amorphous In-Zn oxide (In:Zn = 5:1), In atom (neighbours O at 2.04, 2.11, 2.15, 2.19 and 2.55 Å; nearest metal In at 3.21 Å; 2.26 Å from the defect) at an O vacancy with one H 2.6 Å away (charge 0; as H on metal; the missing O was bonded to 3 In; the metals nearest to the vacant site are In at 2.0 Å, In at 2.1 Å, In at 2.3 Å, Zn at 3.3 Å and Zn at 3.3 Å) by HSE06 on r2SCAN geometries (remark: not checked against measurements; a learned potential made the glass; it may ionize in a larger cell; this method's Ga and In couplings were 30 to 70% too small in two measured radicals; the isotropic part lacks core polarization; this form is never the stable one in HSE06) -> isotropic ¹¹⁵In hyperfine coupling 419 MHz, principal ¹¹⁵In hyperfine value (smallest in size) 407 MHz, principal ¹¹⁵In hyperfine value (middle in size) 409 MHz, principal ¹¹⁵In hyperfine value (largest in size) 441 MHz
a-InGaZnO4, Zn atom (with a share of the trapped electrons; neighbours O at 1.94, 1.99 and 1.99 Å; nearest metal In at 2.58 Å; 2.2 Å from the defect) at an O vacancy with one H 2.7 Å away (charge -1; as H on metal; the missing O was bonded to 1 In and 3 Zn; the metals nearest to the vacant site are In at 1.4 Å, Zn at 2.2 Å, Zn at 2.4 Å, Zn at 3.0 Å and In at 3.2 Å) by r2SCAN ΔSCF (remark: not checked against measurements; a learned potential made the glass; metals trap two of the electrons, and in HSE06 such forms are almost never as stable as charge +1; includes a lasting rearrangement of the glass; without the cell's charged background, about 0.2 eV higher per unit of positive charge) -> core-level Zn 2p binding-energy shift (relative to its element's mean in the defect-free film) -0.54 eV
BN [F-43m], Mg on B's site, net spin 1 μB at charge 0 and 0 μB at charge -1 by HSE (remark: such values missed their lab check) -> effective phonon energy (charge 0, along the 0/-1 configuration coordinate) 97 meV, relaxation energy (charge -1, from the geometry of charge 0) 0.46 eV, Huang Rhys factor (charge -1, from the geometry of charge 0) 3.5, effective phonon energy (charge -1, along the 0/-1 configuration coordinate) 119 meV, emission width at 0 K (electron capture at charge 0) 0.61 eV
amorphous phase of In-Ga-Zn-O with 1:1:4 cation stoichiometry, metal with a share of the trapped electrons at an O vacancy (charge 0) by LAK on r2SCAN geometries (remark: such values missed their lab check; a learned potential made the glass) -> size of the quadrupole coupling C_Q of ⁶⁷Zn (mean over 22 sites where that is Zn) 19.8 MHz, size of the quadrupole coupling C_Q of ⁶⁷Zn (lowest of 22 sites where that is Zn) 5.3 MHz, size of the quadrupole coupling C_Q of ⁶⁷Zn (highest of 22 sites where that is Zn) 40.0 MHz, scatter (1σ) of the size of the quadrupole coupling C_Q of ⁶⁷Zn (over 22 sites where that is Zn) 9.2 MHz
vacancy-compensated Er-doped Pca2₁ HfO2, Er on 6.25% of cation sites and vacancies on 1.56% of O sites, (001) film at +2% biaxial strain, one quasi-random Hf30Er2O63 cell, uniform polarization reversal with oxygen crossing the cation planes, through Pbcm by HSE06 on r2SCAN+rVV10 geometries (remark: 4f levels left out) -> theoretical band gap (at the transition state) 4.64 eV
amorphous phase of In-Ga-Zn-O with 2:1:3 cation stoichiometry, O atom (neighbours In at 2.03 Å (which has 6 O), In at 2.08 Å (5 O), In at 2.08 Å (6 O)), defect-free, quenched sample 4 by r2SCAN ΔSCF (remark: not checked against measurements; a learned potential made the glass) -> core-level O 1s binding-energy shift (relative to its element's mean in the defect-free film) -0.47 eV
α-Al2O3 [R-3c], Ga(Al)-Cu(i) associate, charge 0, spin 1/2, about C3 symmetry, nucleus: Ga with 3 O at 1.91 to 1.92 Å and 1 Cu at 2.10 Å, part of the defect and with the most spin by HSE (remark: this charge is never the stable one; the isotropic part lacks core polarization) -> principal ⁶⁹Ga hyperfine value (smallest in size) 5800 MHz, principal ⁶⁹Ga hyperfine value (middle in size) 5800 MHz, principal ⁶⁹Ga hyperfine value (largest in size) 5955 MHz
the gas-phase ligand exchange MoO2(acac)2 + AlCl3 → MoO2(acac)Cl + Al(acac)Cl2, acac: acetylacetonate by transition-state theory with Eckart tunneling on r2SCAN-D4//ωB97X-D3(BJ) (remark: not checked against measurements; in ωB97M-V at 300 °C it's limited by collisions, so only an upper bound; part of the path wasn't followed, so the barrier may be higher; overstated, as the saddle lies below the reactants) -> log10 of the rate constant in cm³ molecule⁻¹ s⁻¹ (100 °C, high-pressure limit) -9.6, log10 of the rate constant in cm³ molecule⁻¹ s⁻¹ (200 °C, high-pressure limit) -9.6, log10 of the rate constant in cm³ molecule⁻¹ s⁻¹ (300 °C, high-pressure limit) -9.6, log10 of the rate constant in cm³ molecule⁻¹ s⁻¹ (400 °C, high-pressure limit) -9.6
HfO2/SiO2 on Si(110), Hf atom (bonded to 5 O at 1.97 to 2.16 Å; 2.1 Å from the defect's centre; 3.2 Å into the amorphous HfO2 from the SiO2/HfO2 interface nearest the channel's upper face) at an O vacancy (charge 0; 2.9 Å into the amorphous HfO2 from the SiO2/HfO2 interface nearest the channel's upper face) in a stack by HSE06 ΔSCF (remark: atoms' shifts narrowly missed their lab check; one small model of the interface; a final state kept from drawing electrons into an empty level; the frozen core made Hf's shifts 21% too large in test molecules) -> core-level Hf 4f binding-energy shift (relative to the mean line inside the amorphous HfO2 without the defect) -0.59 eV
hydrogen-terminated silicon (111) surface (one H per topmost atom) after replacing 7.8 hydrogen atoms per square nanometer with iodine, recoil ejection of SiI from the surface, kick along the outward normal to the group SiI as a whole, which has 3 Si-Si bonds to the surface and whose Si lies 2.45 Å below the highest atom, 1.15 nm² cell at 0 K by r2SCAN molecular dynamics (remark: not checked against measurements; it's so stretched that it may come apart) -> outward kinetic energy left to the SiI once it has escaped (estimated after a recoil of 30.71 eV) 21.13 eV
2H-MoS2 [P63/mmc], F on S's site next to interstitial H, 2H polytype, at the measured lattice, charge -1, Cs symmetry by RPBE -> mean distance from H to 2 Mo neighbours (for the defect's H) 1.854 Å, bond length F-H (at the defect) 1.858 Å
the aqueous cleavage of the Si-Ge bond of SiH2(OH)-GeH3 (a cluster model of SiGe) by water (helped by H3PO4), 3 further explicit waters, etchant at 1 mol/L, an alternative to the lowest path found, associative path by ωB97M-V/SMD//B3LYP-D4 (remark: this method missed its lab check; ωB97M-V's barriers for Ge and SiGe are far above those from measured etch rates) -> Gibbs energy barrier at 25 °C (largest rise from the reactants or any minimum reached first) 100.9 kJ/mol
α-cristobalite SiO2(101) surface with 4.9 single silanol groups per nm², O atom (in C9H17N2O3Zr; bonded to H and O; donating an H bond to O) of the adsorbed product of the step O-Zr(C5H5)(NMe2)2* + O3 → O-Zr(C5H5)(NMe2)(NMeCH2-OOOH)* (earlier: ZrCp(NMe2)3 binds at O-H and loses NMe2 as HNMe2), coverage 0.61 per nm² by r2SCAN on r2SCAN+rVV10 geometries (remark: the product may have lower forms) -> Bader charge of O (ground state) -0.64 e
O vacancy near the interface of SiO2 on polar GaN surfaces, 1.2 Å into the amorphous SiO2 from interface 1, the Ga face, (0001), of GaN against SiO2 by r²SCAN (remark: one site in one model; shallow levels aren't counted) -> stable charge with the Fermi level at the VBM of GaN 2 e, stable charge with the Fermi level at the CBM of GaN 0.00 e
tetragonal BaTiO3, Se(O), on the 1b site with 2 Ti neighbours at a mean 2.05 Å by HSE (remark: the perfect host is probably unstable at 0 K) -> distance from the Se atom to its nearest neighbour, O (charge +4) 1.75 Å, displacement of the Se atom from the lattice site (charge +4) 0.97 Å, distance from the Se atom to its nearest neighbour, O (charge +2) 1.85 Å, displacement of the Se atom from the lattice site (charge +2) 0.16 Å, distance from the Se atom to its nearest neighbour, Ti (charge 0) 2.35 Å, displacement of the Se atom from the lattice site (charge 0) 0.09 Å
non-crystalline HfO2 layer over a non-crystalline Al2O3 underlayer, Hf atom (bonded to 1 H at 1.98 Å and 5 O at 2.00 to 2.16 Å; bonded to the added H; 0.9 Å into the amorphous HfO2 from the interface) at interstitial H (charge -1; 2.3 Å into the amorphous HfO2 from the interface) in a stack by HSE06 ΔSCF (remark: atoms' shifts narrowly missed their lab check; one small model of the interface; the frozen core made Hf's shifts 21% too large in test molecules) -> core-level Hf 4f binding-energy shift (relative to the mean line inside the amorphous HfO2 without the defect) -0.56 eV
the reaction N2O* → N2* + O* on Mo(110) precovered with 10.7 CO per nm², 1.12 nm² cell by harmonic transition-state theory on optB88-vdW//rev-vdW-DF2 (remark: the same calculation in rev-vdW-DF2 missed its lab check on clean surfaces' barriers; an adsorbed state may be short-lived; the layer rearranges into a higher form than its reference, and a lower one may exist) -> log10 of the forward rate constant in s⁻¹ (200 °C) 12.2, log10 of the forward rate constant in s⁻¹ (300 °C) 12.4, log10 of the forward rate constant in s⁻¹ (400 °C) 12.5
aqueous In(OH)2(H2O)-AsH2 + HF reaction (In–As cleavage, InAs cluster model), no further explicit waters, etchant at 1 mol/L, a path on which the metal first binds the new group by LC-ωPBE-D3(BJ)/SMD//B3LYP-D4 (remark: this method missed its lab check; includes the metal's uptake of water; the metal may hold too few waters) -> Gibbs energy of the reactant complex relative to the separated reactants (25 °C) -28.5 kJ/mol, Gibbs energy of the first transition state relative to the separated reactants (2 H transfers, 25 °C) 48.0 kJ/mol, Gibbs energy of the first intermediate relative to the separated reactants (with the bond whole and no new group other than water on the metal, 25 °C) 5.0 kJ/mol, Gibbs energy of the second transition state relative to the separated reactants (In-F forms and H transfer, 25 °C) 31.0 kJ/mol, Gibbs energy of the second intermediate relative to the separated reactants (with the bond whole and a new group other than water on the metal, 25 °C) -7.7 kJ/mol, Gibbs energy of the product complex relative to the separated reactants (25 °C) 12.4 kJ/mol
clean TiN(100) surface, ordered monolayer of the phosphonic acid C7H9O3P (R-PO(OH)2 → RPO3H* + ½ H2, R = benzyl), 3.2 molecules per nm², 2 per cell by rev-vdW-DF2 (remark: this kind of calculation missed its lab check) -> monolayer thickness (from the uncoated surface's top atom to the molecules', not counting H) 7.2 Å
hydroxylated monoclinic HfO2(-111), with 2.3 terminal OH and 2.3 bridging OH per nm², reaction O-H* + O-SiH3* → (O)2SiH2* + H2 (later ligand exchange; following O-H* + SiH3(NiPr2) → O-SiH3* + HNiPr2; the grafted Si is bonded to two O of the surface), 1.31 nm² cell by r2SCAN+rVV10 (remark: the saddle covers only a later part of the step) -> change in the cell's outward dipole (at the transition state, from the surface before the step) 0.02 e Å
bixbyite In2O3 [Ia-3], Si(In)-Zn(In) associate, charge 0, on the In site with 6 O at 2.13 to 2.23 Å by r²SCAN -> Bader charge of O (one atom 3.6 Å from the defect's centre, the lower in value of 2 sorts there) -1.50 e, Bader charge of O (one atom 3.6 Å from the defect's centre, the higher in value of 2 sorts there) -1.28 e, Bader charge of O (one atom 3.7 Å from the defect's centre) -1.28 e, Bader charge of In (one atom 3.8 Å from the defect's centre) 1.93 e, Bader charge of O (one atom 4.0 Å from the defect's centre) -1.29 e, Bader charge of In (one atom 4.4 Å from the defect's centre) 1.93 e
(0001) face of β-Si3N4 bearing 6.0 NH2 and 6.0 NH per 100 Å², reaction N-H* + TiBr4 → N-TiBr3* + HBr (first ligand exchange), 1.50 nm² cell by rev-vdW-DF2//r2SCAN+rVV10 (remark: not checked against measurements) -> adsorption energy before reaction (negative if bound) -0.76 eV, reaction energy (from the separated reactants to the separated products) 0.02 eV, reaction energy (from the separated reactants to the adsorbed products, before desorption) -0.08 eV, desorption energy of the gaseous product 0.11 eV
Ta [Im-3m], Cl interstitial at a ⟨100⟩ edge dislocation, Burgers vector ⟨100⟩, line along ⟨011⟩, glide plane (011), one defect per 9.3 Å of line by GGA-PBEsol -> distance from Cl to its nearest atom (in the bulk) 2.22 Å, Löwdin charge of Cl (in the bulk) 0.55 e
Ge4Se3S [P-1], interstitial Pd, an ordered alloy by G0W0@r2SCAN + r2SCAN+rVV10 relaxation energies (remark: a lower state may be missing; less sure for a partly filled d or f shell; a charge may not be stable; not converged with the cell's size; not checked against measurements) -> transition level above valence band (+2/0) 0.24 eV
amorphous In-Zn oxide (In:Zn = 1:2), O atom (bonded to 1 In and 3 Zn; 2.94 Å from the defect) at an O vacancy holding one H (charge +1; as H on metal; the missing O was bonded to 1 In and 3 Zn; nearest metals Zn at 1.7 Å, Zn at 2.0 Å, Zn at 2.3 Å, In at 2.8 Å and In at 3.1 Å) by r²SCAN (remark: such values missed their lab check; a learned potential made the glass; includes a lasting rearrangement of the glass) -> quadrupole coupling C_Q of ¹⁷O -1.55 MHz, field-gradient asymmetry η 0.68
bare WC(0001), ending in W, ordered monolayer of the carboxylic acid C7H6O2 (R-COOH → RCOO* + ½ H2, R = phenyl), 3.9 molecules per nm², 2 per cell by BEEF-vdW on rev-vdW-DF2 geometries (remark: not checked against measurements) -> work function of the uncoated surface 5.11 eV
Ga1 P1, S(P)-Zn(Ga) associate, in its lowest form at each charge by HSE (remark: not checked against measurements) -> relaxation volume (charge 0) 0.4 Å³, slope of the formation energy with tensile biaxial strain in the (001) plane (charge 0) -2 meV/%, slope of the formation energy with tensile strain under uniaxial stress along [110] (charge 0, minimum over orientations) -2 meV/%, slope of the formation energy with tensile strain under uniaxial stress along [110] (charge 0, maximum over orientations) 0 meV/%
amorphous In-Ga-O with In:Ga = 1:1, In atom (with a share of the trapped electrons; neighbours O at 2.09, 2.14 and 2.15 Å; nearest metal Ga at 2.60 Å; 1.66 Å from the defect) at an O vacancy with one H 2.1 Å away (charge -1; as H on metal; the missing O was bonded to 3 Ga; the metals nearest to the vacant site are Ga at 1.7 Å, In at 1.7 Å, Ga at 2.7 Å, Ga at 3.3 Å and Ga at 3.4 Å) by r²SCAN (remark: such values missed their lab check, which had only other elements; a learned potential made the glass; metals trap two of the electrons, and in HSE06 such forms are almost never as stable as charge +1; includes a lasting rearrangement of the glass) -> quadrupole coupling C_Q of ¹¹⁵In 220 MHz, field-gradient asymmetry η 0.56
zinc-blende GaAs [F-43m], O on As's site next to interstitial H, net spin 1 μB at charge +1 and 0 μB at charge 0, in a metastable form at charge 0 by HISS (remark: one charge is never the lowest (negative U); it has rearranged away from the named sites; from an extrapolated curve; such values missed their lab check) -> relaxation energy (charge +1, from the geometry of charge 0) 1.02 eV
hexagonal La2O3 [P-3m1], Mn on La's site, charge +2, spin 1, about C3v symmetry, nucleus: Mn with 4 O at 1.68 to 1.73 Å, part of the defect and with the most spin by HSE -> net spin on the atom (in its Voronoi cell) 1.846 electrons, net s spin on the atom (in its PAW sphere) 0.009 electrons, net p spin on the atom (in its PAW sphere) -0.005 electrons, net d spin on the atom (in its PAW sphere) 1.823 electrons
C1 Nb1 [Fm-3m], Re(i) by r²SCAN -> Bader charge of Re 0.50 e, magnetic moment of Re 0 μB, relaxation volume 26.1 Å³, shortest Re-C distance 1.96 Å, shortest Re-Nb distance 2.25 Å
elementary step *H2O → *OH + *H on Rh(211) in the presence of 1.7 adsorbed MeCp per nm², 1.78 nm² cell by harmonic transition-state theory on rev-vdW-DF2 (remark: this method missed its lab check on clean surfaces' barriers; the layer has a lower arrangement that the search missed; counts from the reactant's rearranged layer; any barrier to entering the layer is left out) -> log10 of the reaction probability per collision from the gas (300 °C, if the layer doesn't block it) -2.4